When Pt at the Si site with added H near the interface of a HfO₂/SiO₂ bilayer on Si₀.₇₅Ge₀.₂₅(001) strained to match Si (3.1 Å into the Si0.75Ge0.25 from interface 1, the upper (001) face of Si0.75Ge0.25 against SiO2) is calculated with r2SCAN (remark: one site in one model; not checked against measurements), the E_bind(H) referenced to H interstitial 6.6 Å deep in Si₀.₇₅Ge₀.₂₅, EF at valence-band maximum of Si₀.₇₅Ge₀.₂₅, positive for binding is 1.18 eV, the binding energy of H (positive for bound) referenced to the H interstitial 6.6 Å deep in Si₀.₇₅Ge₀.₂₅, EF at midgap of Si₀.₇₅Ge₀.₂₅ is 1.68 eV and the binding energy (positive if bound) relative to interstitial H 6.6 Å into the Si₀.₇₅Ge₀.₂₅, Fermi level at the CBM of Si₀.₇₅Ge₀.₂₅ is 1.45 eV.